compound & space group & theory & remark & compression modulus [GPa] \\
\hline
Mn$_2$CoPd$_8$ & C2/m, monoclinic & MACE-MPA-0 (machine-learned potential) & - & 147 \\
Hf2NiZnN & P4/nmm & MACE-MPA-0 (machine-learned potential) & - & 159 \\
Ti$_2$NbPt$_3$ & Imma, orthorhombic & PET-OMat-S (machine-learned potential) & - & 197 \\
MgY$_4$In$_3$ & I4/mmm, tetragonal & PBEsol & - & 60 \\
HfPtPd2 & I4/mmm & PET-OMat-S (machine-learned potential) & - & 186 \\
Ba3La4O9 & R3 & MACE-MPA-0 (machine-learned potential) & - & 85 \\
Sc$_2$InAlC & P4/mmm, tetragonal & HSE06 & - & 111 \\
FeCo2Ni2 & I4mm & PBEsol & - & 222 \\
ScVAu$_4$ & P4/mmm, tetragonal & PET-OMat-S (machine-learned potential) & - & 117 \\
V$_2$Ta$_3$Nb$_2$C$_7$ & R3m, rhombohedral & PBEsol & - & 326 \\
Ba$_3$SrO$_4$ & Cmmm, orthorhombic & PBEsol & - & 81 \\
Ir$_8$AgPtCu$_2$ & Imm2, orthorhombic & PET-OMat-S (machine-learned potential) & - & 258 \\
NaAg2Tl3S6 & C2/m & PET-MAD-S 1.6 (machine-learned potential) & - & 55 \\
V$_{11}$Ir & Immm, orthorhombic & PBEsol & - & 218 \\
Ag4Au4Al & Cm & PET-OMAD-S (machine-learned potential) & - & 132 \\
Ti$_3$Pt$_3$Ge$_2$Si & Imm2, orthorhombic & MACE-MPA-0 (machine-learned potential) & - & 166 \\
Pt$_3$B$_2$ & R$\bar{3}$c, rhombohedral & r2SCAN & - & 257 \\
ZrCu$_2$Sn & P6$_3$/mmc, hexagonal & PBEsol & - & 132 \\
Nb$_3$VCr$_2$Co$_2$ & I4mm, tetragonal & r2SCAN & doubtful: a missing or small moment may come from starting with too little spin, or none & 220 \\
Ir2Ni3 & R-3m & PET-OMat-S (machine-learned potential) & - & 242 \\
LaCu$_2$InGe & P4/nmm, tetragonal & PET-OMAD-S (machine-learned potential) & - & 83 \\
Ga$_8$S$_8$TeSe$_3$ & Pmm2, orthorhombic & PET-OMat-S (machine-learned potential) & - & 26 \\
Y$_2$VAsO$_8$ & I$\bar{4}$, tetragonal & PET-MAD-S 1.6 (machine-learned potential) & - & 152 \\
Rh$_2$Zn & I4/mmm, tetragonal & PET-OMAD-S (machine-learned potential) & - & 205 \\